Calculated properties

ZnGaInO$_4$ (space group P2/m, #10), defect pair of Zn-site Li and O-site N, cation-ordered model, O sublattice site surrounded by 2 Ga + 2 Zn at 2.03 Å on average, spin moment 0 μB at charge 0 and 1 μB at charge -1, higher-energy local minimum at charge 0; DD-r²SCAN (remark: one charge is never the lowest (negative U); a lower electronic state was found); acceptor ionization energy (-1/0) 0.58 eV; trap depth E$_c$ − E$_t$ (-1/0) 3.50 eV